Calculated properties

r2SCAN+rVV10 predicts that P-4m2 Ga2AsP(112) [zincblende (110)] on P-4m2 Si3Ge(112) [diamond structure (110)] has a separation work of 2.57 J m-2, a shortest interfacial contact distance of 2.29 Å and a dipole-induced energy shift at the interface of -0.17 eV.
r2SCAN+rVV10 predicts that Ba(110) on top of B-terminated ScB₂(11−21) has an ideal work of separation (W_sep) of 2.39 J m-2, an adhesion work (no more than twice the surface energy of the metal) of 0.80 J m-2, a θc of 0 degrees and an interfacial spacing d of 1.86 Å.